Computed values

crystal; symmetry; system; method; remark; E_surf [J/m^2]
Ta5Ni8; R-3m; (10-11) surface, 8.1 Å film; HSE; doubtful: it includes the strain energy of another functional's geometry; 2.63
(010) Zr2VCN2 surface; Imm2; 9.0 Å film; AM05; doubtful: it includes the strain energy of another functional's geometry; 1.40
(100) PbCdSnTe3 surface; Imm2; 6.6 Å film; HSEsol+SOC; doubtful: it includes the strain energy of another functional's geometry; 0.51
ScGeO; P4/nmm; (100) surface, 7.4 Å film; vdW-DF-C09; doubtful: it includes the strain energy of another functional's geometry; 1.38
(11-20) RbAuTe surface; P6_3/mmc; 9.4 Å film; r²SCAN; -; 0.21
(110) Sr4CaTe5 surface; I4/mmm; 9.8 Å film; MACE-MPA-0 (machine-learned potential); -; 0.30
(010) Y5S6 surface; C2/m; 17.3 Å film; DFT-LDA; doubtful: it includes the strain energy of another functional's geometry; 1.71
(010) K2CdO2 surface; Pbcn; 12.3 Å film; r²SCAN; -; 0.64